Simulation summary

GaAlNAs [Pmm2], point defect C$_{\mathrm{N}}$, 25% C doping / r2SCAN+D4 / density of states within about 0.4 eV of the Fermi energy: 0.164 states/eV per atom
Ti$_{2}$CS [P6$_{3}$/mmc], neutral point defect Va$_{\mathrm{Ti}}$, calculated in a cell of 32 atoms / SCAN / density of states within about 0.4 eV of the Fermi energy: 0.323 states/eV per atom
ordered Hf$_{1.5}$Zr$_{1.5}$N$_{2}$ [Cm] / PW91 / density of states within about 0.4 eV of the Fermi energy: 0.612 states/eV per atom
GaAl3As4 [P-3m1], Ge substituting for Al (site 2 of 2), 1 in 12 / r²SCAN / density of states within about 0.4 eV of the Fermi energy: 0.274 states/eV per atom
TiMoPd$_{2}$Si$_{4}$ [P4/mmm], neutral point defect Va$_{\mathrm{Ti}}$, calculated in a cell of 32 atoms / GGA-PBEsol / density of states within about 0.4 eV of the Fermi energy: 0.464 states/eV per atom
alpha-TiCl3 [R-3] / GGA-PBEsol / density of states within about 0.4 eV of the Fermi energy: 0.613 states/eV per atom / DOS spin polarization near E$_{F}$: 91.75 % / maximum local spin moment: 0.874 Bohr magnetons
Al$_{13}$Os$_{4}$ [P-1] / AM05 / density of states within about 0.4 eV of the Fermi energy: 0.255 states/eV per atom
In$_{2}$NAs [R3m], point defect Sn$_{\mathrm{In}}$ (3-fold site), 1 of 14 replaced / GGA-PBEsol / density of states within about 0.4 eV of the Fermi energy: 0.205 states/eV per atom
CaCu5-type YNi$_{5}$ / r²SCAN / density of states within about 0.4 eV of the Fermi energy: 0.887 states/eV per atom / DOS spin polarization near E$_{F}$: -53.22 % / maximum local spin moment: 0.526 Bohr magnetons
LiIrGa$_{2}$ [Fm-3m], point defect Sn$_{\mathrm{Ga}}$, 1 of 16 replaced / SCAN / density of states within about 0.4 eV of the Fermi energy: 0.365 states/eV per atom
Ge$_{7}$C [P3m1], neutral point defect Va$_{\mathrm{Ge}}$ (site 7 of 7), calculated in a cell of 32 atoms / GGA-PBE (remark: doubtful) / density of states within about 0.4 eV of the Fermi energy: 0.224 states/eV per atom
CrMoCN [P3m1], point defect Sb$_{\mathrm{Mo}}$, 1 of 9 replaced / r²SCAN / density of states within about 0.4 eV of the Fermi energy: 0.488 states/eV per atom / DOS spin polarization near E$_{F}$: 22.87 % / net spin magnetization integrated over the cell: 9.685 Bohr magnetons / maximum local spin moment: 1.742 Bohr magnetons